wurtzite AlN, defect pair of Ti incorporated on the Al sublattice and S incorporated on the N sublattice, charge +1, spin 1/2, about Cs symmetry, nucleus: Al with 4 N at 1.85 to 1.94 Å, 2.72 Å from the atom with the most spin; PBEsol on HSE06 geometries (remark: the sign means little, as η is near 1); quadrupole coupling eQVzz/h of ²⁷Al: -6.41 MHz
alpha-Al2O3 in R-3c, Cl on O's site next to Mg on Al's site, charge +1, spin 1/2, about C1 symmetry, nucleus: Al with 6 O at 1.86 to 1.96 Å, 1.96 Å from the atom with the most spin; PBEsol on HSE06 geometries (remark: this charge is never the stable one); quadrupole coupling eQVzz/h of ²⁷Al: 2.97 MHz; net spin on the atom (in its Voronoi cell): -0.003 electrons